Computed values

LDA run on RuRhCo2Al4 [I4/mmm, #139], (001) biaxial strain, ε = +1.5% finished: density of states N(E) averaged over approximately E_F ± 0.2 eV = 0.311 states/eV per atom
PBEsol run on Hf5Te4 [I4/m, #87] finished: density of states N(E) averaged over approximately E_F ± 0.2 eV = 0.528 states/eV per atom
r2SCAN run on Sr2Au2AsSb [P3m1], on the lattice of Ca2Au2AsSb finished: density of states N(E) averaged over approximately E_F ± 0.2 eV = 0.036 states/eV per atom
HSE06 run on Ti5WRe4 [P4/mmm, #123], at 4 gigapascals finished: density of states N(E) averaged over approximately E_F ± 0.2 eV = 0.778 states/eV per atom, shear modulus (VRH average) = 50.59 GPa, VRH-averaged elastic modulus E = 142.2 GPa, second-order elastic constant C11 = 359.2 GPa, second-order elastic constant C12 = 211.8 GPa, second-order elastic constant C13 = 206.0 GPa